Computed values

Cl₆CsRbTi (space group F4̄3m) by SevenNet-l3i5 (machine-learned potential) → cell volume per atom 31.5 Å³/atom
HfO₈TiZr₂ (space group C2/m) by LAK → cell volume per atom 12.4 Å³/atom
InGa2N3 (space group Cm) by GLLB-SC → electron effective mass m* 0.13 m0
Al₂CS (space group R3m) by DFT-PBE → electron effective mass m* 0.33 m0
C₃NbTaTi (space group P3m1) by DFT (LDA) → density ρ 9.439 g cm⁻³, mean nearest-neighbour (NN) spacing 2.180 Å, lattice parameter along the a axis 3.100 Å, lattice parameter c 7.563 Å, average nearest-neighbor distance at the 6-coordinate Ti site 2.166 Å
HoCo9Si2 (space group I41/amd) by DFT-PBE → lattice parameter along the a axis 9.632 Å, lattice parameter c 6.260 Å
SnGe2SiO8 (space group Immm) by DFT-r2SCAN → hole eff. mass (directional harmonic avg.) 1.374 m0, energy difference ΔE with respect to the Cmmm ordered configuration 10.57 meV/atom
ScGe2SbSe5 (space group P3m1) by DFT (LDA) → hole eff. mass (directional harmonic avg.) 0.687 m0
Ge₅N₈Sn (space group R3̄m) by DFT-PBE (remark: doubtful) → hole eff. mass (directional harmonic avg.) 0.837 m0
stannic sulfide (space group I4/m), [001] axis strained uniaxially by -0.75% by DFT-PBEsol → electron effective mass m* 0.16 m0
Ga₄Se₃Te (space group P3m1), 2 GPa by PBE+D3(BJ) → hole eff. mass (directional harmonic avg.) 0.139 m0
spinel cobalt gallate, [110] axis strained uniaxially by -1% by DFT-PBE → cell volume per atom 10.7 Å³/atom
BrIn₂P (space group P6̄m2) by DFT (LDA) → electron effective mass m* 0.61 m0
4H-SiC (space group P63mc), at 12 GPa, started as P63mc (form 1) by DFT-PBEsol → lattice parameter along the a axis 3.028 Å, lattice parameter c 9.909 Å, density ρ 3.385 g cm⁻³, mean nearest-neighbour (NN) spacing 1.854 Å, shortest Si nearest-neighbor distance 1.853 Å [measured: SiC (4-layer polytype, P63mc) at ambient pressure: density 3.2 g/cm³ (ceramic, sintered, mixed 4H/6H, powder with 1.69 wt% O); SiC (4H, P63mc) at ambient pressure: a = 3.08 Å (may contain about 1 at% Al, X-ray diffraction)]
Mn₂O₅Sb₂ (space group P3̄m1) by rev-vdW-DF2 → cell volume per atom 13.7 Å³/atom
MgEu (space group Pm-3m), -2% uniaxial strain along [001] by DFT-PBE → density ρ 4.602 g cm⁻³, mean nearest-neighbour (NN) spacing 3.458 Å, d_min(Mg–first shell) 3.458 Å, maximum distance from Mg to its first-shell neighbors 3.458 Å, average strain perpendicular to the loading direction 0.726 %
AlCu (space group R3̄m), (0001) in-plane biaxial strain of -2% by EAM (force field) → ΔE vs. the undeformed cell 11.92 meV/atom, half-trace of the in-plane stress tensor (compression negative) -7.641 GPa
niobium monophosphide (space group I4₁md), [001] axis strained uniaxially by -1.5% by DFT-PBEsol → cell volume per atom 15.6 Å³/atom
Al₃As₄Ga (space group Pm), strained +1.5% in shear between [001] and [100] by GFN1-xTB (tight binding) → ΔE vs. the undeformed cell 0.356 meV/atom, shear stress σs 0.344 GPa
Cr3Al9Si (space group P63/mmc) by DFT-PBE → net magnetization 0.00 μ_B/atom
As₂Cl₂MnMo (space group Cm), (001) in-plane biaxial strain of +1.6% by rev-vdW-DF2 → cell volume per atom 19.5 Å³/atom
GePb₃Sn₂ (space group Imm2) by DFT-PBE → lattice parameter along the a axis 4.684 Å, lattice constant b 4.750 Å, lattice parameter c 20.46 Å, density ρ 6.796 g cm⁻³, mean nearest-neighbour (NN) spacing 2.870 Å, d_min(Ge–first shell) 2.768 Å
AuGaHfSc (space group F4̄3m) by DFT (LDA) → N(E) within ~0.2 eV of EF 1.265 states/eV per atom, Fermi velocity averaged over the Fermi surface 2.027 10⁵ m/s
Al₂BiO₆Sc (space group R3), (0001) in-plane biaxial strain of +2% by DFT-PBE → cell volume per atom 11.0 Å³/atom